First-principles data

- W2GaCuO8 (No. 3): PBEsol hole mass (harmonic mean over directions) 3.147 m_e
- actinium triiodide (AcI3) (No. 176): rev-vdW-DF2 (remark: doubtful) hole mass (harmonic mean over directions) 0.711 m_e
- ordered Mg0.5Zn0.5S0.25Te0.75 (No. 6): PBE hole mass (harmonic mean over directions) 0.339 m_e
- ordered Al1.75In0.25NP (No. 8), +1% biaxial strain in the (010) plane: PBE (remark: doubtful: the gap is so narrow that the bands may be inverted) hole mass (harmonic mean over directions) 0.435 m_e